Calculated properties

Calculations on monoclinic Fe₃P₄O₁₄ [P2₁/c, no. 14] with HSE06 hybrid DFT yield a maximum absolute site-projected moment within Fe spheres of 4.03 μ_B. Calculations on monoclinic CoZnSi₂O₆ [C2/c, no. 15] with HSE06 hybrid DFT yield a maximum absolute site-projected moment within Co spheres of 2.63 μ_B. Calculations on trigonal Ir₂YBa₃O₉ [P3̄m1, no. 164] with HSE06 hybrid DFT yield a maximum absolute site-projected moment within Ir spheres of 0.75 μ_B and a maximum absolute site-projected moment within O spheres of 0.21 μ_B. With HSE06 hybrid DFT, we obtain for triclinic FeSr₂TeO₆ [P1̄, no. 2] a maximum absolute site-projected moment within Fe spheres of 3.41 μ_B. With HSE06 hybrid DFT, we obtain for rhombohedral Ga₃SnB₄O₁₂ [R32, no. 155] a maximum absolute site-projected moment within Sn spheres of 0.23 μ_B. With HSE06 hybrid DFT, we obtain for Ba2Cu2CoAmO7 [Pmmm] a maximum absolute site-projected moment within Am spheres of 5.32 μ_B, a maximum absolute site-projected moment within Co spheres of 2.03 μ_B, a maximum absolute site-projected moment within Cu spheres of 0.74 μ_B and a maximum absolute site-projected moment within O spheres of 0.19 μ_B. With HSE06 hybrid DFT, we obtain for K2NaCdF6 [P21/c] a maximum absolute site-projected moment within Cd spheres of 0.23 μ_B and a maximum absolute site-projected moment within F spheres of 0.22 μ_B. Calculations on rhombohedral GaFe₃Li₄O₈ [R3̄m, no. 166] with HSE06 hybrid DFT yield a maximum absolute site-projected moment within Fe spheres of 4.04 μ_B and a maximum absolute site-projected moment within O spheres of 0.33 μ_B. With HSE06 hybrid DFT, we obtain for Li4Ni3Fe(PO4)4 [Pm] a maximum absolute site-projected moment within Fe spheres of 3.45 μ_B and a maximum absolute site-projected moment within Ni spheres of 1.74 μ_B. Calculations on monoclinic V₂PaBa₃O₉ [Cm, no. 8] with HSE06 hybrid DFT yield a maximum absolute site-projected moment within V spheres of 1.49 μ_B. Calculations on triclinic VNa₆F₁₂ [P1̄, no. 2] with HSE06 hybrid DFT yield a maximum absolute site-projected moment within F spheres of 0.48 μ_B. With HSE06 hybrid DFT, we obtain for LiAg2CaBr6 [P-1] a maximum absolute site-projected moment within Ag spheres of 0.16 μ_B and a maximum absolute site-projected moment within Br spheres of 0.13 μ_B. Calculations on triclinic Fe₅Mn₃Ca₅Sr₃O₂₄ [P1, no. 1] with HSE06 hybrid DFT yield a maximum absolute site-projected moment within Fe spheres of 3.56 μ_B and a maximum absolute site-projected moment within Mn spheres of 2.77 μ_B. With HSE06 hybrid DFT, we obtain for tetragonal Cu₃BiBa₂O₆ [P4/mmm, no. 123] a maximum absolute site-projected moment within Cu spheres of 0.68 μ_B. With HSE06 hybrid DFT, we obtain for tetragonal MoFr₂F₆ [I4/mmm, no. 139] a maximum absolute site-projected moment within Mo spheres of 1.09 μ_B. Calculations on tetragonal IrNi₄La₂Sb₃ [P4̄m2, no. 115] with HSE06 hybrid DFT yield a maximum absolute site-projected moment within Ni spheres of 0.72 μ_B and a maximum absolute site-projected moment within Ir spheres of 0.46 μ_B.